First-principles data

| Compound | Symmetry | Method | Remark | ΔEf [eV atom⁻¹] |
|---|---|---|---|---|
| CdPt6Li | #123 | revPBE | doubtful: it includes the strain energy of another functional's geometry | -0.24 |